Simulation summary

Within PET-OMat-S (machine-learned potential), a neutral aluminum vacancy defect (site 3 of 5) in Al₅Ag₃ in #1 (32-atom cell, Ag-rich) is found to have a formation energy of 0.50 eV.